Computed values

Formula	Case	Theory	Remark	Result
O solute at the (11-23)[1-100] symmetrical tilt grain boundary in hcp Ru	one solute atom per 0.83 nm²	RPBE	only its sign in r2SCAN was checked against measurements	solute-induced change in the work of separation per solute atom in the Rice-Wang model, lowest-energy site on either fracture surface (negative = embrittling) -2.63 eV
wurtzite GaN with Sc on 41.7% of the cation sites	(0001) film at -3% biaxial strain, one quasi-random Ga28Sc20N48 cell	r²SCAN+rVV10	-	average Bader charge per Ga atom 1.64 e; average Bader charge per Sc atom 1.87 e; average Bader charge per N atom -1.74 e